{"compound": "K2SnBr4", "space_group": "C2/m", "system": "(100) surface, 18.6 Å film", "method": "HSE06", "EA [eV]": 2.36}
{"compound": "Sc2SbSe", "space_group": "P-6m2, No. 187", "system": "(11-20) face, 5.9 Å film", "method": "HSE06", "work function [eV]": 3.83}
{"compound": "Cd2ZnTe3", "space_group": "C2, No. 5", "method": "r2SCAN+D3(BJ)-ATM", "calculated maximum gap around the Fermi energy [eV]": 1.346, "calculated HOMO-LUMO gap [eV]": 1.346}
{"compound": "Sr2HfPbO6", "space_group": "P21/c, No. 14", "system": "(010) face, 5.9 Å film", "method": "TASK", "EA [eV]": 2.13}
{"compound": "Hf12Co3Pt", "space_group": "Fm-3, No. 202", "method": "MACE-MPA-0 (machine-learned potential)", "highest phonon frequency at q = 0 for the cell used in the calculation [cm-1]": 163.8}
{"compound": "Ba4ScPb3O12", "space_group": "Im-3m, No. 229", "system": "As_Pb center, 1 in 6", "method": "PET-OMat-S (machine-learned potential)", "substitution energy E_sub [eV]": -2.69}
{"compound": "SnGeTe2", "space_group": "R3m, No. 160", "system": "ultrathin sheet, 1 layer", "method": "LDA", "cleavage energy [J/m^2]": 0.54}
{"compound": "Ga5AlP4As2", "space_group": "Cm, No. 8", "system": "(010) face, 17.5 Å film", "method": "HSE06", "valence band maximum below the vacuum level [eV]": 5.69}
{"compound": "BiFeAl2O6", "space_group": "R3, No. 146", "system": "neutral V_O center (3-fold site), 40-atom cell", "method": "r2SCAN", "remark": "not the ground state; doubtful: a label or description may not fit the structure that was computed", "mean outward NN displacement Δr around the defect [Å]": 0.026}
{"compound": "D022 niobium trialuminide", "space_group": "I4/mmm, No. 139", "system": "Co_Nb center, 1 in 9", "method": "r2SCAN", "lattice parameter a [Å]": 3.826, "lattice constant c [Å]": 8.480, "average distance from the impurity site to the 12 nearest atoms [Å]": 2.760, "ΔV/V (per-atom volumes) [%]": -1.271}
{"compound": "BiGaO3", "space_group": "R-3, No. 148", "system": "(11-20) face, 10.3 Å film", "method": "HISS", "valence band maximum below the vacuum level [eV]": 7.33}
{"compound": "ZrRuNiIn", "space_group": "F-43m, No. 216", "method": "r2SCAN", "E_form [eV/atom]": -0.40}
{"compound": "Ir3Rh", "space_group": "P63/mmc, No. 194", "system": "(0001) face, 11.0 Å film", "method": "HSEsol", "work function [eV]": 5.74}
{"compound": "Zr5Ga3", "system": "film, in (101) orientation,, about 7 Å thick, with Al for the outermost Ga", "method": "PBEsol", "mean nearest-neighbour distance [Å]": 2.785, "separation of the outermost nuclei along the surface normal [Å]": 5.690, "minimum distance d_min from a substitution site to any atom in the rest of the slab [Å]": 2.754}
{"compound": "Rb2MgClBr3", "space_group": "Immm", "system": "(100) surface, 12.5 Å film", "method": "HSE06", "valence band maximum below the vacuum level [eV]": 6.33}
{"compound": "Ag2CuSnSe4", "space_group": "I-4", "system": "(100) surface, 11.7 Å film", "method": "r2SCAN", "mean nearest-neighbour distance [Å]": 2.462, "vertical distance between the film's topmost and bottommost nuclei [Å]": 12.28, "shortest interatomic distance d_min [Å]": 2.381}
{"compound": "SnGe4", "space_group": "C2/m, No. 12", "system": "Sb_Sn center, 1 in 6", "method": "HISS", "density of states within about 0.4 eV of the Fermi energy [states/eV per atom]": 0.173}
{"compound": "Mg4ZrZn5", "space_group": "P4/mmm, No. 123", "system": "(110) face, 6.8 Å film", "method": "r2SCAN", "γ_surf [J/m^2]": 1.02}
{"compound": "Ge2As2Te5", "space_group": "P-3m1, No. 164", "system": "Re_Ge center, 25% Re", "method": "HSE06", "remark": "doubtful: the moment doesn't fit the electron count, so bands are partly filled on this k-mesh", "calculated HOMO-LUMO gap [eV]": 0.000, "total magnetization of the cell [Bohr magnetons]": 1.888, "largest local spin magnetic moment μ_spin [Bohr magnetons]": 1.878}
{"compound": "Fr2CuF6", "space_group": "Fm-3m, No. 225", "system": "Ag_Cu center, 1 in 4", "method": "r2SCAN", "remark": "doubtful: the cells may differ in a second way, such as a distortion that only some of them made, so their differences needn't come from the stated change", "substitution energy E_sub [eV]": 1.38}
{"compound": "PtPS", "space_group": "P213, No. 198", "method": "PBEsol", "lattice parameter a [Å]": 5.793, "D_calc [g/cm³]": 8.820, "mean nearest-neighbour distance [Å]": 2.227, "shortest interatomic distance d_min [Å]": 2.153}
{"compound": "Ag2Cu3Al8", "space_group": "Cmmm, No. 65", "system": "(110) face, 13.7 Å film", "method": "HSE06", "remark": "doubtful: it includes the strain energy of another functional's geometry", "γ_surf [J/m^2]": 1.09}
{"compound": "KLiMnCl6", "space_group": "P312", "system": "(11-20) surface, 9.3 Å film", "method": "PBEsol", "net magnetization [μB per atom]": 0.33}
{"compound": "In2Al3GaP3As3", "space_group": "P1", "method": "r2SCAN", "lattice parameter a [Å]": 4.018, "b lattice parameter [Å]": 6.631, "lattice constant c [Å]": 10.68, "D_calc [g/cm³]": 4.148, "mean nearest-neighbour distance [Å]": 2.438, "average nearest-neighbor distance around Ga (CN = 4) [Å]": 2.434}